Simulation summary

As1 Ga2 In1 P2 [I-4m2], germanium-for-arsenic substitution, 1 out of 5 / GGA-PBE / length of lattice vector a 4.054 Å / c-axis lattice parameter 17.27 Å / average of the 4 shortest interatomic distances from the doping site 2.454 Å / per-atom volume change ΔV/V<sub>0</sub> 0.189 %
rutile ZnF2 [P42/mnm], Au substituting for Zn, 1 in 8 / r2SCAN+rVV10 / net μ<sub>spin</sub> per cell 1 Bohr magnetons / maximum spin magnetic moment on a single atom 0.669 Bohr magnetons
ZrSeTe [P3m1] / rSCAN / DOS within ~0.4 eV of E<sub>F</sub> 0.207 states/eV per atom
C1 Ge1 Si2 [R3m], neutral vacancy on the carbon sublattice (site 1 of 2), supercell size: 32 atoms, reference: pure elements / r²SCAN / E<sub>form</sub> 1.13 eV
(11-20) As1 Sb1 Sn1 Zn1 surface [R3m], 6.4-Å-thick slab / PET-MAD-S 1.6 (machine-learned potential) / surface energy 0.59 J/m2
B1 Na1 Pt3 [P6/mmm], palladium-for-platinum substitution, 1 out of 18 / r²SCAN / length of lattice vector a 5.559 Å / c-axis lattice parameter 5.521 Å / average of the 2 shortest interatomic distances from the doping site 2.180 Å / per-atom volume change ΔV/V<sub>0</sub> -0.001 %
Li3BiS3 [R3c] / GGA-PBEsol / length of lattice vector a 10.75 Å / c-axis lattice parameter 8.007 Å
ε-InSe [P-6m2], sheet, 1 layer / PBE+D3(BJ) / E<sub>vac</sub> − E<sub>VBM</sub> 5.99 eV
TiHf3NbC5 [Cm], neutral Ti-on-Hf antisite (site 1 of 3), 30-atom cell / GGA-PBEsol / DOS within ~0.4 eV of E<sub>F</sub> 0.226 states/eV per atom
HfZrCN [R3m] / GGA-PBE / DOS within ~0.4 eV of E<sub>F</sub> 0.240 states/eV per atom
thallous oxide [R-3m], 2D sheet, layer count 1 / HSE03 / E<sub>vac</sub> − E<sub>VBM</sub> 5.09 eV
(110) Br1 Cl1 Rb2 surface [P4/mmm], 11.6-Å-thick slab / GGA-PBE / surface energy 0.15 J/m2
YPbPS, (110) film, about 12 Å thick (on the ordered crystal's own axes), with Bi for the outermost Y / HSE / CBM depth below vacuum 3.59 eV
CoNiGeSi [Pmc21], (010) surface, 11.8 Å film / GGA-PBE / vacuum work function 4.27 eV
Ag3O4 [P21/c], (010) surface, 9.3 Å film / GGA-PBE / mean nearest-neighbour distance 2.030 Å / separation of the film's two opposite outermost atomic planes 7.964 Å / smallest interatomic separation 1.996 Å
Al1 N2 Sc1 [Pmn2<sub>1</sub>] / GGA-PBEsol / highest Gamma-point phonon wavenumber of the calculated cell 689.4 cm^-1
yttrium nickel borocarbide [I4/mmm] / GGA-PBE (remark: doubtful: the average over energy may be far from the value at the Fermi level itself, and can even change the other way) / DOS within ~0.4 eV of E<sub>F</sub> 0.407 states/eV per atom
Co3 Ge2 Si1 Ti3 [P3], neutral cobalt antisite on the germanium site (next to 3 Co and 6 Ti), simulation box of 27 atoms / vdW-DF-cx (remark: doubtful: the average over energy may be far from the value at the Fermi level itself, and can even change the other way) / DOS within ~0.4 eV of E<sub>F</sub> 0.793 states/eV per atom
(010) Mg1 O4 Zn3 surface [Cm], 6.5-Å-thick slab / HSE06@PBE / CBM depth below vacuum 3.83 eV
K3RbNi2O4 [Amm2] / SevenNet-0+D3(BJ) (machine-learned potential) / polycrystalline transverse sound velocity 2.103 km s⁻¹ / elastic Debye temperature θ<sub>D</sub> 255.6 K
ScInN2 [Pmmn], (010) surface, 9.2 Å film / GGA-PBE / E<sub>vac</sub> − E<sub>VBM</sub> 4.15 eV
Ge1 Si3 Ti4 [P2/m], neutral vacancy on the silicon sublattice (site 2 of 3), supercell size: 32 atoms, reference: pure elements / PET-OMat-S (machine-learned potential) / E<sub>form</sub> 2.05 eV
(101) As2 Ca1 Co2 surface [I4/mmm], 3.7-Å-thick slab / GGA-PBE / mean nearest-neighbour distance 2.381 Å / separation of the film's two opposite outermost atomic planes 3.211 Å / smallest interatomic separation 2.218 Å
(100) Ga1 P1 Ru2 surface [P2<sub>1</sub>], 4.8-Å-thick slab / LAK (remark: doubtful: it includes the strain energy of another functional's geometry) / surface energy 1.20 J/m2
Hf1 O8 Sn3 [Pmmm] / GGA-PBE / length of lattice vector a 3.232 Å / b-axis lattice constant 6.840 Å / c-axis lattice parameter 6.868 Å
(110) Ag1 Cu1 In4 surface [Cmme], 4.7-Å-thick slab / optB88-vdW (remark: doubtful) / DOS within ~0.2 eV of E<sub>F</sub> 0.477 states/eV per atom
Janus SnSSe [P3m1], 2D sheet, 2-layer / DFT-LDA (remark: doubtful) / E<sub>vac</sub> − E<sub>VBM</sub> 6.10 eV
WCo [P-6m2], (11-20) surface, 4.0 Å film / RPBE / vacuum work function 4.04 eV
Al1 As2 In1 [P-3m1], tin-for-arsenic substitution, Sn doping level: 25% / WC / DOS within ~0.4 eV of E<sub>F</sub> 0.348 states/eV per atom
(11-20) Au1 Cu3 O1 S1 surface [R3m], 9.8-Å-thick slab / HSE / E<sub>vac</sub> − E<sub>VBM</sub> 6.03 eV
ZrSn3S8 [P2/m], sheet, 2 layers / r2SCAN+rVV10 / CBM depth below vacuum 5.89 eV
Ag2 P2 S1 Te5 [C2] / r²SCAN (remark: doubtful: it includes the strain energy of another functional's geometry) / E<sub>mix</sub> (ref. AgPS<sub>3</sub> and AgPTe<sub>3</sub>, both C2/m) 4.918 meV atom⁻¹